Computed values

## TlGaSeTe, atomically thin sheet, two layers, turned 180°, Te over Se
PBE+D3(BJ) results
remark: doubtful
work function φ: 4.57 eV

## gallium selenide, atomically thin sheet
LAK results
remark: doubtful: it includes the strain energy of another functional's geometry
E$_f$: -0.67 eV/atom

## IrNiPtCu$_3$ (space group P3m1), 1 + 1 superlattice
GGA-PBE results
average volume per atom: 13.2 Å³ per atom

## Ca$_2$Mg$_2$As$_2$IBr (space group Pmm2), 1 + 1 superlattice
GGA-PBEsol results
E$_f$: -0.97 eV/atom

## Ti$_2$Pt$_2$GeSi (space group P$\bar{4}$m2)
DFT-LDA results
E$_f$: -0.93 eV/atom

## AlInB$_4$P$_4$As$_2$ (space group P$\bar{4}$m2), 2 + 2 superlattice
GGA-PBEsol results
E$_f$: -0.07 eV/atom

## In$_2$Al$_2$P$_2$BiSb (space group Pm), 1 + 1 superlattice
GGA-PBE results
mean separation ⟨d⟩ between antimony and its 4 closest neighbors: 2.747 Å
mean separation ⟨d⟩ between bismuth and its 4 closest neighbors: 2.807 Å

## In2O3 (space group P-3m1)
GGA-PBEsol results
crystallographic density D$_x$: 7.461 g/cc
nearest-neighbor distance averaged over all atoms: 2.160 Å
cell length a: 3.427 Å
c: 6.075 Å
mean separation ⟨d⟩ between indium and its 7 closest neighbors: 2.305 Å
measured: In2O3 (bcc, Ia-3): density 7.18 g/cm³

## FePdNiPt (space group P4/mmm), 1 + 1 superlattice
EAM (force field) results
K$_0$: 180 GPa

## GeSiCSn (space group P3m1)
GGA-PBEsol results
E$_f$: 0.38 eV/atom

## In$_2$SeS, atomically thin sheet, two layers, turned 180°, Se over S
DFT-LDA results
remark: doubtful
valence band maximum below the vacuum level: 6.32 eV

## hafnium silicate (space group I4$_1$md)
HSE06@PBE results
calculated E$_g$: 5.27 eV
measured: HfSiO4 (amorphous): band gap 6.0 eV

## BiInSeTe$_2$, atomically thin sheet
HSE06 hybrid DFT results
remark: doubtful
valence band maximum below the vacuum level: 5.86 eV

## zirconium tetrachloride (space group P2/c)
vdW-DF-cx results
remark: doubtful
CBM effective mass: 2.90 m0

## zirconium ditelluride, atomically thin sheet, two layers, parallel, Te over Te
rev-vdW-DF2 results
work function φ: 5.09 eV

## Co$_2$GeSi (space group Pmn2$_1$)
GGA-PBE results
crystallographic density D$_x$: 7.310 g/cc
nearest-neighbor distance averaged over all atoms: 2.312 Å
cell length a: 2.999 Å
lattice parameter b: 5.462 Å
c: 6.063 Å
mean separation ⟨d⟩ between cobalt and its 10 closest neighbors: 2.548 Å

## InSc$_2$AlO$_6$ (space group R3)
DFT-LDA results
Debye characteristic temperature from elastic data: 620.4 K

## Ni$_3$SeS (space group R3), 1 + 1 superlattice
DFT-LDA results
DOS near E$_F$ (about ±0.4 eV): 0.434 states/eV per atom

## cubic barium titanate
GGA-PBE results
remark: doubtful
hole conductivity effective mass (directional harmonic mean): 1.190 m0

## BiSbSeTe$_2$, atomically thin sheet, two layers, parallel, Te over Te
PBE+D3(BJ) results
cell length a: 4.212 Å
nearest-neighbor distance averaged over all atoms: 3.009 Å
thickness between the outermost atoms: 18.12 Å
centre-to-centre interlayer spacing: 10.93 Å

## Sc2InGaAl2N6 (space group P4mm), 1 + 1 superlattice
GGA-PBEsol results
calculated E$_g$: 0.44 eV

## SnO2, sheet
HSEsol results
calculated min. direct gap: 4.736 eV

## Ni2In-type MnNiSi
GGA-PBEsol results
average volume per atom: 11.1 Å³ per atom

## Sb$_2$Se$_2$Te, atomically thin sheet, two layers, turned 180°, Se over Te
HSE06 hybrid DFT results
E$_{vac}$ − E$_{CBM}$: 4.61 eV